Density, by material and method

Tl2CO3 (C2/m)
- calculated, r2SCAN+rVV10: 7.6 g/cm³
- calculated, r²SCAN: 7.153 g/cm³
- expt.: 7.16 g/cm³
- expt.: 7.11 g/cm³ (monoclinic, 298 K)
- expt.: 7.1 g/cm³

Nd4Ge3S12 (R3c)
- calculated, r²SCAN: 4.49 g/cm³
- expt.: 4.606 g/cm³ (trigonal, calculated from X-ray cell)
- expt.: 4.59 g/cm³ (rhombohedral, hexagonal axes, calculated from X-ray cell)

Pd3Te2 (Cmcm)
- calculated, r²SCAN: 9.62 g/cm³
- calculated, r2SCAN+rVV10: 9.77 g/cm³
- calculated, PBEsol: 9.95 g/cm³
- expt.: 9.87 g/cm³ (Rh3Te2 type, X-ray density, X-ray diffraction)

Zn2SiO4-V (Imma)
- calculated, HSE06: 5.295 g/cm³
- calculated, r²SCAN: 5.35 g/cm³
- expt.: 5.34 g/cm³ (beta (modified spinel))

Er2Al (Pnma)
- calculated, r²SCAN: 7.9 g/cm³
- expt.: 8.062 g/cm³ (X-ray density)

NaCl-type HoP
- calculated, r2SCAN+rVV10: 7.35 g/cm³
- calculated, r²SCAN: 7.28 g/cm³
- expt.: 7.304 g/cm³ (X-ray)

rhombohedral ScF3 (R-3c)
- calculated, PBEsol: 2.605 g/cm³
- calculated, PBE: 2.515 g/cm³
- calculated, r²SCAN: 2.64 g/cm³
- expt.: 2.62 g/cm³

Na2SrSnS4 (R3c)
- calculated, r²SCAN: 3.21 g/cm³
- expt.: 3.248 g/cm³ (trigonal, calculated from X-ray cell)

TlTbTe2 (R-3m)
- calculated, r2SCAN+rVV10: 7.48 g/cm³
- expt.: 7.31 g/cm³ (α-NaFeO2 type, X-ray density)

CaI2·6H2O (P321)
- calculated, PBEsol: 2.707 g/cm³
- calculated, r2SCAN+rVV10: 2.68 g/cm³
- expt.: 2.55 g/cm³ (298 K)

Pb2(CO3)(S2O3) (Pnma)
- calculated, r²SCAN: 5.89 g/cm³
- expt.: 5.947 g/cm³ (fassinaite, calculated from lattice parameters, X-ray)

alpha-KHF2 (I4/mcm)
- calculated, r²SCAN: 2.45 g/cm³
- calculated, PBE: 2.26 g/cm³
- calculated, PBEsol: 2.434 g/cm³
- expt.: 2.37 g/cm³
- expt.: 2.36 g/cm³

Sr3InP3 (Pnma)
- calculated, r²SCAN: 4.02 g/cm³
- calculated, r2SCAN+rVV10: 4.08 g/cm³
- calculated, HSE06: 4.03 g/cm³
- expt.: 4.06 g/cm³ (orthorhombic, X-ray density)

K2NaCa2TiSi7O19(OH) (P-1)
- calculated, r²SCAN: 2.81 g/cm³
- expt.: 2.82 g/cm³ (tinaksite)
- expt.: 2.85 g/cm³ (tinaksite, calculated from X-ray cell)

4H-SiC (P63mc)
- calculated, LDA: 3.259 g/cm³
- calculated, PBE: 3.172 g/cm³
- calculated, HSE06: 3.24 g/cm³
- expt.: 3.2 g/cm³ (4-layer polytype, ceramic, sintered, mixed 4H/6H, powder with 1.69 wt% O)
- expt.: 3.16 g/cm³ (4H)

perovskite PrCrO3
- calculated, r2SCAN+U: 6.85 g/cm³
- calculated, r2SCAN+rVV10: 6.94 g/cm³
- expt.: 6.949 g/cm³ (perovskite, from unit-cell volume)